DFT results

[r2SCAN] Ga3 Ni4 Y2 (R-3m): total magnetic moment per atom = 0.00 Bohr magnetons per atom
[r2SCAN] Dy1 Mg1 Pd1 (P-62m): atomic volume = 21.4 Å^3/atom